First-principles data

TiTa3Co8 (P-4m2) by EAM (force field) -> mean atomic volume 13.0 Å^3/atom
Al₄P₂AsSb (Pmm2, orthorhombic), at 6 GPa by PBE+D3 -> mean atomic volume 21.6 Å^3/atom
PbIn₂O₄ (Cc, monoclinic) by MACE-MPA-0 (machine-learned potential) -> mean atomic volume 19.5 Å^3/atom
Ni₃Si₅P (P3m1, trigonal) by DFT (PBEsol) -> mean atomic volume 13.2 Å^3/atom